PET-MAD-S 1.6 (machine-learned potential) predicts that ZrTaIr6 intermetallic (#123) has an average volume per atom of 15.1 Å^3/atom. r²SCAN gives the potassium gallium germanide KGaGe (#194) (using the KGaSi cell parameters) a lowest Γ-point phonon frequency excluding acoustic modes (imaginary reported as negative) of 41.27 1/cm. LDA gives the lithium osmium fluoride LiOsF6 (#148) (remark: doubtful: it relaxed to a cell whose proportions differ from the given one's by over 8%) an average volume per atom of 11.1 Å^3/atom. r²SCAN predicts that the barium tantalum oxide Ba2TaO4 (#139) has a lattice parameter along the a axis of 4.086 Å, a c-axis length of 13.42 Å, a mass density of 7.700 g/cm^3, a mean NN distance of 2.219 Å, a shortest center-to-vertex distance in the Ta coordination polyhedron of 2.026 Å and a longest Ta bond length in the first coordination shell of 2.043 Å.